gaseous TiCl3(hmds), name: (bis(trimethylsilyl)amido)trichlorotitanium / G0W0@ωB97X-D3(BJ)//ωB97X-D3(BJ) (remark: not checked against measurements) / binding energy of the occupied level numbered 19 from the HOMO, degenerate sets counted once 16.8 eV / binding energy of the occupied level numbered 20 from the HOMO, degenerate sets counted once 22.3 eV / binding energy of the occupied level numbered 21 from the HOMO, degenerate sets counted once 23.0 eV / binding energy of the occupied level numbered 22 from the HOMO, degenerate sets counted once 23.2 eV / binding energy of the occupied level numbered 23 from the HOMO, degenerate sets counted once 24.1 eV / binding energy of the occupied level numbered 24 from the HOMO, degenerate sets counted once 24.4 eV